DFT results

[r2SCANh] In2CdTe2Se2 in C2, monoclinic: computed energy gap = 1.65 eV
[DFT-r2SCAN] AgPd2As in Fm-3m, cubic: crystal density = 10.36 g/cm³, mean NN distance = 2.741 angstrom, length of lattice vector a = 6.331 angstrom, As-site bond length averaged over the 8 nearest neighbours = 2.741 angstrom